Computed values

* K2TiCl4F (space group P4/mmm): r²SCAN+U+rVV10 ab-plane hole mass 32 m_e
* Rb₂KAu₃Bi₂ (space group No. 166): r²SCAN+rVV10 ab-plane effective electron mass 0.19 m_e, effective mass of electrons along the crystallographic c axis 3.1 m_e
* Pb3Ga3SbSi2O14 (space group P321): r²SCAN shifted to the HSE06 gap direct absorption edge (α = 1 μm⁻¹) 4.90 eV, calculated blueshift of the absorption onset from the bandgap 0.69 eV, direct absorption edge (α = 10 μm⁻¹) 5.14 eV, absorption coefficient at 589 nm from direct transitions 0.00 per μm, ideal solar cell efficiency for a 0.5 μm thick absorber with direct absorption only 0.0 %
* Rb₄ThMo₄O₁₆ (space group No. 15): DFT-r2SCAN hole effective mass along b 13 m_e, hole eff. mass (2° from c) 15 m_e
* ordered Sr₀.₅Ca₂.₅Mg (space group No. 71): DFT-r2SCAN maximum ρλ over the transport axes 21.9 ×10⁻¹⁶ Ω m², charge-current spin polarization Pj 2 %
* RbSr(CO₃)F (space group No. 187): r²SCAN shifted to the HSE06 gap ordinary-ray index of refraction at a wavelength of 589 nm 1.57, index of refraction for c-polarized light (589 nm) 1.47
* Tl₃Y₃TiS₈ (space group No. 166): r²SCAN+rVV10 ⟨V_Bader⟩(Tl) 29.8 Å3, ⟨V_Bader⟩(Y) 14.3 Å3, ⟨V_Bader⟩(Ti) 9.3 Å3, ⟨V_Bader⟩(S) 29.7 Å3
* ordered YIn₀.₇₅Al₀.₂₅ (space group No. 123): DFT-r2SCAN bare plasma frequency ωpl 3.50 eV, root-mean-square Fermi velocity 5.40 ×10⁵ m/s, λ × ρ0 25.1 ×10⁻¹⁶ Ω m², lowest Drude plasma frequency 2.88 eV, largest principal plasma frequency 3.77 eV, figure of merit ρλ along the optimal transport axis 21.4 ×10⁻¹⁶ Ω m²
* ZrNb2 (space group P63/mmc): DFT-r2SCAN atomic volume 20 A^3/atom
* Sn(NH₃)₂F₄ (space group No. 14), 119Sn Mössbauer spectroscopy: r²SCAN+rVV10 Sn IS vs. CaSnO₃ or SnO₂ -0.02 mm/s, Mössbauer quadrupole splitting of tin 0.70 mm/s, Vzz at the Sn nucleus -7.92 ×10²¹ V/m², EFG asymmetry parameter η at the Sn site 0.63
* C8H20Cl4O6Tc (space group Fdd2): r²SCAN+rVV10 atomic volume 10 A^3/atom
* FeRh2Pt (space group P4/mmm): DFT-r2SCAN maximum ρλ over the transport axes 8.87 ×10⁻¹⁶ Ω m², charge-current spin polarization Pj 28 %